BaSb2S4 (Imm2, No. 44) / r2SCAN meta-GGA / r2SCAN-calculated ε_inf 12.34
CuYPbS3 (Cmcm, No. 63) / r2SCAN meta-GGA / r2SCAN-calculated ε_inf 8.72